Computed values

Crystal & Space group & Functional & Average distance from the Hg site to its 6 nearest neighbors [angstrom] \\
\hline
monoclinic PbHg5Se6 & C2/m & GGA-PBEsol & 2.858 \\
monoclinic ordered Mg0.5Hg0.5S0.75Se0.25 & C2/m & GGA-PBEsol & 2.776 \\
monoclinic Hg6S2SeTe3 & C2/m & r²SCAN & 2.934 \\